[r²SCAN+rVV10] Cs₂S (#194): enthalpy of formation = -1.24 eV per atom [experiment: Cs2S (Pnma): formation enthalpy -339 kJ/mol (298 K)]
[r²SCAN+rVV10] RaGe₂Br₆ (#65): enthalpy of formation = -1.13 eV per atom
[r²SCAN+rVV10] Ca₂As (#139): enthalpy of formation = -1.13 eV per atom
[PBEsol] Zr2ZnGa3Al2 (I4mm): enthalpy of formation = -0.53 eV per atom